Calculations on Sc4ON3 (Pm-3m) with r²SCAN yield a 11 component of the elastic stiffness tensor in Voigt notation of 430 GPa, a 12 component of the elastic stiffness tensor in Voigt notation of 102 GPa and a 44 component of the elastic stiffness tensor in Voigt notation of 164 GPa.